{"formula": "the reaction H2* + Br* → HBr* + H* on Si-terminated ZrSi2(021) (axes c < a < b)", "xc": "RPBE//rev-vdW-DF2", "ΔE‡ from the separately adsorbed reactants [eV]": 1.29}
{"formula": "AlAs", "sg": "F-43m", "case": "in uniaxial strain normal to (111), lateral lattice held", "xc": "RPBE", "true stress σ at a tensile strain of 1.2% [GPa]": 1.54, "true stress σ at a tensile strain of 3% [GPa]": 3.69, "true stress σ at a tensile strain of 6% [GPa]": 6.83, "true stress σ at a tensile strain of 9% [GPa]": 9.33, "true stress σ at a tensile strain of 12% [GPa]": 11.0, "true stress σ at a tensile strain of 15% [GPa]": 11.8}
{"formula": "Ga2O3 (amorphous)", "case": "O atom (bonded to 3 Ga; 3.39 Å from the defect) at an O vacancy with one H 2.4 Å away (charge -1; as H on metal; the missing O was bonded to 4 Ga; the metals nearest to the vacant site are Ga at 1.2 Å, Ga at 1.5 Å, Ga at 3.2 Å, Ga at 3.4 Å and Ga at 3.4 Å)", "xc": "r2SCAN", "remark": "such values missed their lab check; a learned potential made the glass; metals trap two of the electrons", "oxygen-17 quadrupolar coupling C_Q [MHz]": 4.81, "electric-field-gradient (EFG) asymmetry η": 0.30}
{"formula": "initially bare Si(100), with buckled dimers (p(2×2)), then modified (added Br: 1.7 per nm²)", "case": "recoil ejection of Br from the surface, kick along the outward normal to the Br atom, which has 1 Br-Si bond to the surface and is outermost, 1.18 nm² cell at 0 K", "xc": "PBEsol on r²SCAN geometries", "remark": "the same calculation in r2SCAN missed its lab check on differences between elements' cohesive energies", "E_removal (neutral Br to infinite separation, unrelaxed) [eV]": 3.81}
{"formula": "bare ZrO2(001) (monoclinic, rearranged, 8.4 HCl adsorbed per nm²)", "case": "removal of one surface atom as H2O(g), surface unit cell of 1.07 nm²", "xc": "r²SCAN+rVV10", "remark": "not checked against measurements; a rebuilt layer, which a real surface needn't reach; an upper bound", "removal energy at the easiest site found, with any ligands taken from the surface [eV]": 1.46}
{"formula": "the gas-phase dissociative ionization e⁻ + MnCp(CO)(NCMe) → MnCp(CO)⁺ + MeCN + 2 e⁻", "case": "NCMe: acetonitrile", "xc": "PBE0-D3(BJ)//ωB97X-D3(BJ)", "remark": "not checked against measurements; a ground state's spin is unsure", "thermodynamic threshold (T = 0 K) [eV]": 6.76}
{"formula": "1st TS of Hf-O scission in HfO2 wet etching (etchant H3PO4, water solvent, cluster model Hf(OH)3-OHf(OH)3)", "case": "6 further explicit waters, etchant at 1 mol/L, a path on which the metal first binds the new group; at this point: Hf-O forms", "xc": "ωB97M-V/SMD//B3LYP-D4", "Wiberg bond index (WBI) for the Hf-O bond to the departing group": 0.47, "IAO-derived charge of the hafnium center [e]": 1.75, "q_IAO(leaving O) [e]": -0.80, "Wiberg bond order of the Hf–O bond being formed": 0.16}
{"formula": "Mo3Si", "sg": "Pm-3n", "case": "Ru migration by the vacancy mechanism, on Mo's site, paired with a vacancy of Mo, rich limits set by the pure elements or spontaneous vacancies, ignoring other compounds", "xc": "r2SCAN", "remark": "this method missed its lab check; an upper bound; diffusion in real samples may be far faster", "diffusion activation energy at the equilibrium vacancy concentration under Mo-rich conditions [eV]": 4.82, "diffusion activation energy at the equilibrium vacancy concentration under Si-rich conditions [eV]": 4.38}
{"formula": "(001)-oriented fluorinated monoclinic HfO2 with 7.6 bridging F per nm²", "case": "recoil ejection of HfF2 from the surface, outward-normal kick to the whole HfF2 group incl. shared ligands, 4 Hf-O and 2 F-Hf bonds to the surface, Hf 1.13 Å below the highest atom, 1.06 nm² cell, 0 K, one trajectory, 15.49 eV recoil", "xc": "r²SCAN molecular dynamics", "remark": "may be off, as the trajectory didn't conserve energy well", "HfF2O desorption angle, measured from the normal as it comes clear [deg]": 51, "in-plane centre-of-mass kinetic energy of the HfF2O group as it comes free [eV]": 0.79, "kinetic energy of HfF2O in its center-of-mass frame as it clears the surface [eV]": 0.82, "kinetic energy of the substrate when the HfF2O group clears the surface [eV]": 3.13, "Δr_max of the slab atoms as the ejected HfF2O comes clear [angstrom]": 0.67}
{"formula": "gas-phase reaction Mo(MeCp)(CO)(NO) + Si(OH)(CH3)(OSiH3)2 → MoH(OSi(CH3)(OSiH3)2)(MeCp)(CO)(NO)", "case": "second reactant: a molecular model of a silanol beside a methyl; surface modeled: a low-k organosilicate", "xc": "ωB97M-V//ωB97X-D3(BJ)", "κ_Eckart (highest TS, 100 °C)": 1, "κ_Eckart (highest TS, 200 °C)": 1, "κ_Eckart (highest TS, 300 °C)": 1, "κ_Eckart (highest TS, 400 °C)": 1}
{"formula": "freestanding 1T-SnSe2 monolayer with one K adatom", "xc": "dielectric-dependent range-separated hybrid r²SCAN", "remark": "a shallow level, mostly set by the cell's size; depends on the cell's size; such values missed their lab check", "(0/+1) charge transition level above the VBM [eV]": 1.64, "(0/+1) charge transition level below the CBM [eV]": 0.72, "ε(+1/0) − E_vac [eV]": -5.41}
{"formula": "W interstitial in a-TiB2", "case": "largest interstitial voids as initial sites, relaxed, arithmetic mean over sites", "xc": "r2SCAN", "remark": "a learned potential made the glass", "q_Bader(W) at the energy minimum [e]": 0.63, "VB(W), relaxed site [Å3]": 14.8, "W magnetic moment at the energy minimum [Bohr magnetons]": 0, "equilibrium distance between W and the closest atom [angstrom]": 2.19}